Ta₃B₂ (P4/mbm), face: (2 0 1), rich: B
functional: r2SCAN meta-GGA
surface formation energy of the most stable termination of the (201) facet at the upper limit of the boron chemical potential: 3.26 J m⁻²